First-principles data

We ran PBEsol on Ni₂Ru₅ (space group R3̄m, No. 166) and found that its elastic stiffness constant C33 is 571.5 GPa, its elastic stiffness constant C44 is 131.9 GPa, its Poisson's ratio (Hill) is 0.275, its aggregate compressional wave velocity V_P is 6.612 km s⁻¹, its aggregate shear-wave velocity V_S is 3.684 km s⁻¹ and its θ_D from elastic constants is 523.6 K.
We ran PBEsol on Nb₃Ta₄C₇ (space group R3̄m, No. 166) and found that its elastic stiffness constant C33 is 571.3 GPa, its elastic stiffness constant C44 is 268.6 GPa and its Poisson's ratio (Hill) is 0.225.
When GaRu₂Hf₃ (space group P4/mmm, No. 123) is calculated with PBEsol, the elastic stiffness constant C33 is 183.4 GPa, the elastic stiffness constant C44 is 73.10 GPa, the Poisson's ratio (Hill) is 0.354, the aggregate compressional wave velocity V_P is 4.306 km s⁻¹, the aggregate shear-wave velocity V_S is 2.044 km s⁻¹ and the θ_D from elastic constants is 266.5 K.
When ZnPd₈Mg₂ (space group P4/mmm, No. 123) is calculated with PBEsol, the elastic stiffness constant C33 is 164.0 GPa, the elastic stiffness constant C44 is 68.11 GPa and the Poisson's ratio (Hill) is 0.374.
We ran PBEsol on Zr4GaSi (space group P4/mcc) and found that its elastic stiffness constant C33 is 215.2 GPa, its elastic stiffness constant C44 is 101.0 GPa, its Poisson's ratio (Hill) is 0.245, its aggregate compressional wave velocity V_P is 5.831 km s⁻¹, its aggregate shear-wave velocity V_S is 3.387 km s⁻¹ and its θ_D from elastic constants is 417.4 K.
We ran PBEsol on Al₅Ni₄Rh (space group P4/mmm, No. 123) and found that its elastic stiffness constant C33 is 233.4 GPa, its elastic stiffness constant C44 is 125.5 GPa, its Poisson's ratio (Hill) is 0.302, its aggregate compressional wave velocity V_P is 6.670 km s⁻¹, its aggregate shear-wave velocity V_S is 3.555 km s⁻¹ and its θ_D from elastic constants is 515.9 K.
We ran PBEsol on Mo₅Ta₄ (space group I4/mmm, No. 139) and found that its elastic stiffness constant C33 is 431.9 GPa, its elastic stiffness constant C44 is 89.38 GPa, its Poisson's ratio (Hill) is 0.320, its aggregate compressional wave velocity V_P is 5.295 km s⁻¹, its aggregate shear-wave velocity V_S is 2.724 km s⁻¹ and its θ_D from elastic constants is 358.6 K.
We ran PBEsol on Zn₈AuMg₃ (space group R3m, No. 160) and found that its elastic stiffness constant C33 is 161.9 GPa, its elastic stiffness constant C44 is 33.80 GPa and its Poisson's ratio (Hill) is 0.294.